* Ru1 Se1 Te1 [P2/m, No. 10]: r²SCAN average of the 6 shortest interatomic distances from the Ru site 2.564 Å